Simulation summary

Mo thermal ALD on Mo(110) with MoBr4 as the precursor and H2O as the co-reactant, doses: 10 Pa for 2 s then 100 Pa for 10 s, with 5 s purges | a mean-field microkinetic model on RPBE//rev-vdW-DF2 (worse than guessing on published processes) (remark: this model missed its lab check; saturation is unsure, as dense layers rebuild the surface; no growth of Mo; that may be false, as this functional puts deposition too far uphill) | net number of Mo atoms deposited per unit area per cycle at 100 °C: 0.00 atoms/nm² | net number of Mo atoms deposited per unit area per cycle at 200 °C: 0.00 atoms/nm² | net number of Mo atoms deposited per unit area per cycle at 300 °C: -0.065 atoms/nm²